Computed values

Formula  Space group  System  Functional  Remark  Isotropic ²⁹Si hyperfine parameter A_iso [MHz]  Axial component b of the ²⁹Si hyperfine tensor (A∥ = a + 2b) [MHz]
diamond cubic Si  Fd-3m  Au on Si's site next to Sn on Si's site, charge +1, spin 1, about C3v symmetry, nucleus: Si with 3 Si at 2.34 to 2.36 Å and 1 Au at 2.42 Å, 2.42 Å from the atom with the most spin, mean of 3 alike  DD-PBE0 on HSE06 geometries  the ground state is unsure; the isotropic part lacks core polarization  -27.1  -13.5
4H-SiC  P63mc  vanadium (V, which isn't a vacancy) on Si's site next to a vacancy of C, 4H polytype, charge +1, spin 1, on the hexagonal site of C and the hexagonal site of Si, about C3v symmetry, nucleus: Si with 4 C at 1.86 to 1.90 Å, 3.09 Å from the atom with the most spin, mean of 6 alike  r²SCAN on HSE06 geometries  the isotropic part lacks core polarization  -13.5  -0.62